Calculated properties

cesium magnesium germanide Cs2MgGe4 (space group F-43m) by HSE06 => calculated least direct gap 1.73 eV
AlBaGeH (space group P3m1) by HSE06 => calculated least direct gap 1.67 eV, density 4.62 g/cm³
NaCuO (space group I4/mmm) by HSE06 => calculated least direct gap 2.83 eV
rubidium platinum fluoride Rb2PtF4 (space group I4/mmm) by PBE => calculated least direct gap 2.55 eV
potassium magnesium indium antimonide KMgInSb2 (space group Pnma) by HSE06 => calculated least direct gap 0.60 eV
Li5BO4 (space group I41/amd) by HSE06 => calculated least direct gap 6.41 eV
rubidium niobium vanadium bromide Rb2NbVBr6 (space group P-3m1) by HSE06 => calculated least direct gap 2.78 eV
MnSe2O6 (space group P21/c) by r²SCAN => calculated least direct gap 2.38 eV